Calculated properties

compound	space group	system	functional	result
ordered CdS0.5Te0.5	P-4m2	[100] axis strained uniaxially by +3.6%	PET-MAD-S 1.6 (machine-learned potential)	elastic strain energy 4.271 meV/atom; uniaxial stress (tension positive) 1.362 GPa
KInS	P21/m	+3% equibiaxial strain in (001), other strain components zero	PET-OMat-S (machine-learned potential)	elastic strain energy 5.218 meV/atom; ⟨σ∥⟩ (tension positive) 0.812 GPa